Relaxed structures from a DFT study of the aqueous equilibrium [Mo(H2O)6]³⁺ + C2H4O7P2⁴⁻ ⇌ [Mo(C2H4O7P2)(H2O)4]⁻ + 2 H2O; ligand, in any protonation state: 1-hydroxyethane-1,1-diphosphonate

They can include metastable forms and fragments. Learned potentials proposed many of the starting structures.

A dissolved species (2 C, 12 H, 1 Mo, 11 O and 2 P atoms, charge -1, quartet), relaxed in B3LYP-D4 in a continuum of water:
28
pbc="F F F"
Mo -0.687 1.298 1.17
O -0.392 1.065 -0.93
P 0.892 0.506 -1.607
O 0.867 0.681 -3.1
O 2.143 1.053 -0.898
C 0.947 -1.328 -1.18
C 0.564 -2.223 -2.356
O 2.291 -1.645 -0.768
P -0.125 -1.699 0.273
O 0.125 -0.633 1.354
O 0.437 -3.092 0.834
O -1.572 -1.895 -0.075
H 0.609 -3.285 -2.067
H 1.261 -2.055 -3.189
H -0.454 -1.999 -2.702
O -1.524 3.31 0.9
O -0.958 1.579 3.175
O 1.297 2.148 1.249
O -2.637 0.326 0.926
H 2.709 -0.792 -0.533
H 1.406 -3.102 0.933
H -1.906 3.511 0.029
H -2.177 3.605 1.558
H -1.008 0.76 3.691
H 1.782 1.755 0.435
H 1.815 1.921 2.038
H -2.447 -0.56 0.5
H -3.258 0.788 0.339

A dissolved species (2 C, 12 H, 1 Mo, 11 O and 2 P atoms, charge -1, quartet), relaxed in B3LYP-D4 in a continuum of water:
28
pbc="F F F"
Mo 0.014 1.137 -0.965
O 1.537 -2.185 2.662
P 0.738 -0.793 2.466
O -0.087 -0.565 3.7
O 1.742 0.301 2.129
C -0.329 -1.116 0.981
C -1.46 -2.079 1.349
O -0.873 0.125 0.537
P 0.691 -1.782 -0.435
O 1.334 -0.45 -0.975
O -0.265 -2.32 -1.497
O 1.736 -2.755 0.072
H -2.099 -2.258 0.472
H -2.078 -1.649 2.151
H -1.068 -3.047 1.696
O -1.1 -0.024 -2.443
O 1.024 2.233 -2.622
O -1.514 2.738 -0.94
O 1.193 2.169 0.509
H 1.798 -2.54 1.763
H -2.065 0.083 -2.417
H -0.907 -0.992 -2.205
H 1.098 3.199 -2.551
H 0.7 2.056 -3.522
H -1.231 3.629 -1.207
H -2.001 2.853 -0.106
H 1.456 1.457 1.209
H 2.016 2.575 0.19

A dissolved species (2 C, 10 H, 1 Mo, 10 O and 2 P atoms, charge -1, quartet), relaxed in B3LYP-D4 in a continuum of water:
25
pbc="F F F"
Mo -1.099 0.666 0.36
O -1.168 -1.138 -0.717
P 0.191 -1.584 -1.329
O 0.23 -1.591 -2.823
O 0.55 -3.04 -0.783
C 1.36 -0.398 -0.518
C 2.718 -0.349 -1.203
O 0.681 0.859 -0.6
P 1.475 -0.796 1.312
O 0.066 -0.271 1.792
O 2.603 -0.024 1.95
O 1.557 -2.316 1.472
H 3.356 0.408 -0.722
H 3.227 -1.323 -1.139
H 2.603 -0.087 -2.266
O -2.239 1.744 -1.2
O -0.991 2.548 1.496
O -3.067 0.343 1.371
H -1.051 3.372 0.983
H -3.15 0.642 2.292
H -3.204 1.619 -1.199
H -3.412 -0.566 1.357
H -0.209 2.646 2.065
H -1.952 1.584 -2.115
H 0.924 -2.949 0.164

A dissolved species (2 C, 10 H, 1 Mo, 10 O and 2 P atoms, charge -1, quartet), relaxed in B3LYP-D4 in a continuum of water:
25
pbc="F F F"
Mo 1.233 -0.146 -1.088
O 1.062 -1.413 0.617
P 0.628 -0.262 1.586
O 1.02 0.995 0.728
O 1.152 -0.317 2.979
C -1.233 -0.343 1.527
C -1.887 0.305 2.742
O -1.624 -1.726 1.501
P -1.816 0.446 -0.051
O -0.928 -0.11 -1.173
O -1.473 2.011 0.136
O -3.285 0.307 -0.249
H -2.984 0.261 2.656
H -1.583 -0.229 3.654
H -1.587 1.357 2.837
O 1.282 -1.63 -2.704
O 1.295 1.45 -2.597
O 3.265 -0.149 -1.122
H -1.025 -2.201 0.899
H -0.515 2.107 0.34
H 0.556 -1.612 -3.351
H 2.104 -1.694 -3.22
H 2.11 1.544 -3.119
H 0.559 1.487 -3.231
H 3.676 -0.436 -0.293

A dissolved species (2 C, 12 H, 1 Mo, 11 O and 2 P atoms, charge -1, quartet), relaxed in B3LYP-D4 in a continuum of water:
28
pbc="F F F"
Mo 0.37 -0.785 -1.317
O -0.867 -1.271 0.25
P -0.629 -0.803 1.73
O 0.825 -1.096 2.102
O -1.677 -1.379 2.653
C -0.91 1.048 1.79
C 0.034 1.68 2.82
O -2.277 1.264 2.202
P -0.706 1.867 0.128
O 0.506 1.109 -0.535
O -1.972 1.597 -0.692
O -0.377 3.324 0.326
H 1.079 1.649 2.479
H -0.247 2.731 2.982
H -0.031 1.148 3.782
O -1.392 -0.168 -2.389
O 2.025 -1.441 -0.102
O 1.654 -0.221 -3.014
O 0.223 -2.821 -2.159
H -2.552 0.448 2.662
H -1.752 0.598 -1.785
H -1.239 0.208 -3.271
H 2.835 -0.911 -0.178
H 1.676 -1.329 0.866
H 2.022 0.679 -2.988
H 2.395 -0.809 -3.237
H 0.008 -2.903 -3.103
H 0.975 -3.417 -2.002

A dissolved species (2 C, 12 H, 1 Mo, 11 O and 2 P atoms, charge -1, quartet), relaxed in B3LYP-D4 in a continuum of water:
28
pbc="F F F"
Mo -0.726 0.643 1.268
O -0.639 0.878 -0.805
P 0.685 0.883 -1.609
O 0.564 1.419 -2.998
O 1.742 1.717 -0.769
C 1.297 -0.865 -1.639
C 0.668 -1.609 -2.823
O 2.727 -0.811 -1.809
P 0.949 -1.784 -0.041
O 0.825 -0.709 1.091
O -0.382 -2.519 -0.18
O 2.172 -2.647 0.162
H 0.96 -2.671 -2.804
H 1.02 -1.167 -3.767
H -0.429 -1.553 -2.798
O -2.408 2.063 1.392
O -0.84 0.361 3.447
O 0.707 2.115 1.505
O -2.106 -1.048 1.013
H 3.089 -1.534 -1.261
H -2.487 2.696 0.657
H -2.485 2.59 2.206
H -0.521 1.098 3.995
H -1.696 0.095 3.823
H 1.405 1.954 0.189
H 0.347 3.012 1.576
H -1.544 -1.736 0.506
H -2.894 -0.872 0.474

A dissolved species (2 C, 12 H, 1 Mo, 11 O and 2 P atoms, charge -1, quartet), relaxed in B3LYP-D4 in a continuum of water:
28
pbc="F F F"
Mo -0.37 -0.057 -1.551
O 0.958 -0.989 -0.271
P 0.665 -1.315 1.233
O 1.82 -2.058 1.861
O -0.707 -1.975 1.346
C 0.618 0.32 2.149
C -0.372 0.239 3.318
O 1.943 0.574 2.656
P 0.171 1.747 1.056
O -0.861 1.22 0.027
O -0.305 2.901 1.876
O 1.48 2.129 0.246
H -0.268 1.13 3.953
H -0.168 -0.654 3.928
H -1.411 0.183 2.961
O -1.794 0.958 -2.899
O -1.94 -1.413 -0.823
O 0.1 -1.463 -3.174
O 1.089 1.295 -2.112
H 2.387 -0.296 2.691
H -1.406 1.595 -3.524
H -2.401 0.406 -3.419
H -1.569 -1.747 0.071
H -2.112 -2.196 -1.37
H 0.732 -2.167 -2.951
H 0.417 -1.076 -4.009
H 1.868 0.884 -2.517
H 1.436 1.828 -0.751

A dissolved species (2 C, 12 H, 1 Mo, 11 O and 2 P atoms, charge -1, quartet), relaxed in B3LYP-D4 in a continuum of water:
28
pbc="F F F"
Mo -0.972 1.207 -0.364
O 0.945 0.671 -0.916
P 1.463 -0.801 -1.047
O 2.899 -0.831 -1.515
O 0.466 -1.611 -1.87
C 1.534 -1.517 0.687
C 1.213 -3.016 0.65
O 2.872 -1.323 1.185
P 0.388 -0.667 1.866
O -0.892 -0.305 1.073
O 1.085 0.701 2.271
O 0.15 -1.521 3.069
H 1.426 -3.464 1.632
H 0.157 -3.195 0.406
H 1.833 -3.52 -0.107
O -3.039 1.709 0.236
O -0.226 2.504 1.061
O -1.694 -0.234 -1.857
O -1.014 2.788 -1.896
H -1.475 3.613 -1.665
H 0.32 3.218 0.698
H -3.125 2.348 0.965
H -0.917 -0.893 -1.952
H 3.432 -1.181 0.397
H 0.633 1.524 1.826
H -1.345 2.533 -2.774
H -2.474 -0.752 -1.6
H -3.647 2.014 -0.458

A dissolved species with 12 outer waters (2 C, 36 H, 1 Mo, 23 O and 2 P atoms, charge -1, quartet), relaxed in B3LYP-D4 in a continuum of water:
64
pbc="F F F"
Mo -0.323 -0.533 -1.547
O 0.844 -1.159 0.071
P 0.361 -1.112 1.563
O 1.365 -1.781 2.477
O -1.061 -1.659 1.647
C 0.351 0.678 2.082
C -0.642 0.876 3.232
O 1.69 0.989 2.523
P -0.034 1.827 0.663
O -0.959 0.992 -0.29
O -0.809 3.02 1.19
O 1.266 2.175 -0.043
H -0.531 1.887 3.647
H -0.451 0.145 4.034
H -1.677 0.751 2.889
O -1.578 0.098 -3.188
O -1.943 -1.727 -0.793
O 0.335 -2.16 -2.85
O 1.251 0.788 -2.205
H 2.016 0.214 3.014
H -1.2 0.883 -3.666
H -2.524 0.326 -2.936
H -1.751 -1.827 0.192
H -1.978 -2.633 -1.199
H 1.164 -2.695 -2.609
H 0.409 -1.936 -3.792
H 2.142 0.387 -2.436
H 1.396 1.409 -1.411
O 4.027 -1.972 2.18
H 3.045 -1.915 2.328
H 4.282 -2.849 2.504
O -3.642 0.856 0.211
H -3.773 1.732 0.638
H -2.662 0.819 0.097
O 2.25 3.447 3.744
H 1.519 4.029 3.437
H 2.047 2.578 3.337
O 2.401 -3.591 -2.173
H 2.899 -3.017 -1.534
H 3.011 -3.751 -2.909
O -0.148 2.165 -4.159
H 0.218 2.069 -5.051
H 0.537 1.8 -3.554
O -4.051 0.707 -2.453
H -4.665 -0.024 -2.623
H -3.996 0.78 -1.461
O -2.123 -2.591 3.951
H -1.926 -3.539 3.959
H -1.714 -2.258 3.111
O 3.653 -0.219 -2.694
H 3.72 -0.789 -1.887
H 3.674 -0.835 -3.442
O 3.393 -1.744 -0.484
H 2.464 -1.479 -0.255
H 3.82 -1.881 0.394
O -1.707 -4.024 -2.173
H -0.989 -3.549 -2.64
H -2.396 -4.165 -2.841
O -3.458 3.318 1.494
H -3.706 4.088 0.962
H -2.474 3.23 1.378
O 0.125 4.982 2.75
H -0.55 5.111 3.433
H -0.233 4.258 2.168

A dissolved species with 12 outer waters (2 C, 36 H, 1 Mo, 23 O and 2 P atoms, charge -1, quartet), relaxed in B3LYP-D4 in a continuum of water:
64
pbc="F F F"
Mo -0.592 0.239 -1.516
O 0.455 -0.799 -0.046
P -0.116 -1.146 1.369
O 0.876 -1.984 2.147
O -1.51 -1.753 1.203
C -0.26 0.445 2.332
C -1.477 0.388 3.261
O 0.939 0.568 3.124
P -0.371 1.929 1.212
O -1.266 1.465 0.018
O -1.032 3.06 1.973
O 1.027 2.278 0.699
H -1.464 1.255 3.935
H -1.454 -0.529 3.868
H -2.416 0.403 2.691
O -1.713 1.265 -3.054
O -2.295 -1.031 -1.201
O 0.232 -1.054 -3.071
O 1.109 1.576 -1.742
H 1.322 -0.328 3.201
H -1.173 1.966 -3.508
H -2.044 0.624 -3.74
H -2.188 -1.358 -0.258
H -2.215 -1.851 -1.767
H 1.246 -1.088 -3.082
H -0.055 -0.828 -3.972
H 1.939 1.111 -1.941
H 1.209 1.958 -0.795
O 3.632 1.76 0.991
H 4.077 2.437 0.459
H 2.663 1.966 0.911
O 1.501 -4.28 0.819
H 1.668 -4.979 1.468
H 1.331 -3.463 1.356
O -2.629 -0.705 -4.638
H -2.464 -1.514 -4.124
H -2.176 -0.854 -5.483
O 0.807 4.59 3.389
H 1.546 3.952 3.491
H 0.128 4.079 2.89
O -3.721 3.163 2.269
H -2.738 3.123 2.141
H -4.012 3.891 1.701
O -1.139 -4.239 -0.117
H -1.369 -3.412 0.362
H -0.198 -4.381 0.136
O -1.615 -3.211 -2.606
H -1.384 -3.684 -1.765
H -0.8 -2.732 -2.851
O 2.839 -1.146 -2.984
H 3.073 -0.922 -2.042
H 3.264 -0.466 -3.529
O 0.04 3.147 -3.822
H 0.625 2.75 -3.142
H 0.508 3.025 -4.663
O -2.549 -3.334 3.168
H -2.161 -2.751 2.47
H -2.432 -4.231 2.823
O 3.162 -0.687 -0.355
H 2.192 -0.732 -0.18
H 3.439 0.166 0.045
O 2.78 2.559 3.67
H 2.088 1.871 3.547
H 3.313 2.462 2.857

A dissolved species with 12 outer waters (2 C, 36 H, 1 Mo, 23 O and 2 P atoms, charge -1, quartet), relaxed in B3LYP-D4 in a continuum of water:
64
pbc="F F F"
Mo 0.832 -0.588 -0.881
O -0.824 -1.048 0.33
P -0.973 -0.647 1.817
O 0.398 -0.984 2.517
O -2.113 -1.344 2.5
C -1.22 1.204 1.904
C -0.506 1.768 3.134
O -2.613 1.49 2.061
P -0.588 2.035 0.353
O 0.745 1.305 -0.012
O -1.633 1.819 -0.743
O -0.295 3.496 0.639
H 0.584 1.701 3.025
H -0.782 2.824 3.257
H -0.803 1.22 4.041
O -0.521 0.224 -2.438
O 2.086 -1.208 0.67
O 2.448 -0.043 -2.211
O 0.778 -2.609 -1.69
H -3.135 1.076 1.339
H -1.112 0.833 -1.883
H -0.002 0.859 -2.989
H 2.681 -0.472 0.904
H 1.169 -1.127 1.82
H 2.242 0.806 -2.678
H 3.36 0.028 -1.816
H 0.054 -2.678 -2.36
H 0.556 -3.27 -0.969
O -2.962 -2.115 -0.949
H -2.167 -1.726 -0.511
H -2.656 -2.276 -1.863
O 1.114 4.253 -1.633
H 2.009 4.494 -1.349
H 0.63 4.045 -0.794
O -3.931 0.512 -0.245
H -3.756 -0.417 -0.497
H -3.128 0.996 -0.563
O 0.214 -4.237 0.331
H 0.299 -5.186 0.154
H -0.712 -4.117 0.669
O -3.01 -0.701 5.01
H -2.672 -0.933 4.112
H -2.946 -1.524 5.515
O 3.359 1.566 0.895
H 2.442 1.606 0.544
H 3.893 1.157 0.187
O -1.385 -2.247 -3.318
H -1.191 -1.286 -3.24
H -1.481 -2.43 -4.264
O -2.367 -3.839 1.218
H -2.301 -3.041 1.791
H -2.727 -3.468 0.385
O 1.272 2.104 -3.332
H 1.452 2.46 -4.215
H 1.209 2.888 -2.724
O 4.817 -0.053 -0.996
H 4.766 -1.013 -0.753
H 5.622 0.056 -1.525
O 4.175 -2.613 -0.272
H 3.907 -3.107 -1.061
H 3.332 -2.222 0.085
O -2.302 5.159 1.405
H -1.57 4.557 1.114
H -2.064 6.026 1.047

A dissolved species with 12 outer waters (2 C, 36 H, 1 Mo, 23 O and 2 P atoms, charge -1, quartet), relaxed in B3LYP-D4 in a continuum of water:
64
pbc="F F F"
Mo 0.72 -0.894 -1.286
O -0.469 -1.34 0.369
P -0.082 -1.048 1.861
O 1.337 -1.56 2.1
O -1.128 -1.58 2.813
C -0.089 0.812 2.112
C 1.074 1.229 3.019
O -1.337 1.184 2.723
P -0.004 1.701 0.493
O 1.085 0.923 -0.323
O -1.364 1.579 -0.188
O 0.456 3.133 0.698
H 2.043 1.073 2.525
H 0.977 2.295 3.27
H 1.063 0.647 3.952
O -0.925 0.095 -2.257
O 2.364 -1.833 -0.242
O 2.017 -0.334 -2.954
O 0.331 -2.724 -2.352
H -1.675 0.395 3.183
H -1.299 0.659 -1.507
H -0.577 0.787 -2.891
H 3.243 -1.365 -0.357
H 2.113 -1.775 0.74
H 2.598 0.431 -2.693
H 2.601 -1.032 -3.293
H -0.634 -2.935 -2.542
H 0.758 -3.518 -1.936
O -3.801 -1.486 3.14
H -4.099 -2.394 3.297
H -2.823 -1.558 2.989
O -4.742 -0.569 0.704
H -4.469 -0.858 1.608
H -4.456 0.373 0.642
O 0.067 2.11 -3.711
H 0.908 1.812 -4.09
H 0.322 2.793 -3.039
O 3.26 1.647 -1.678
H 2.465 1.619 -1.086
H 3.384 2.569 -1.944
O -3.865 2.058 0.581
H -4.262 2.557 -0.148
H -2.913 1.93 0.318
O 0.78 4.062 -1.889
H 0.201 4.831 -1.995
H 0.67 3.789 -0.944
O -2.236 -3.164 -2.798
H -2.598 -2.805 -1.939
H -2.542 -2.551 -3.483
O 4.629 -0.471 -0.546
H 5.243 -0.871 -1.18
H 4.311 0.354 -0.979
O 2.331 -2.032 4.568
H 2.274 -2.992 4.685
H 1.946 -1.866 3.67
O -2.902 -2.327 -0.36
H -2.041 -1.961 -0.047
H -3.579 -1.664 -0.084
O -1.456 5.027 1.135
H -0.989 5.768 1.548
H -0.757 4.339 0.994
O 1.808 -4.477 -0.94
H 2.504 -4.946 -1.425
H 2.229 -3.651 -0.615
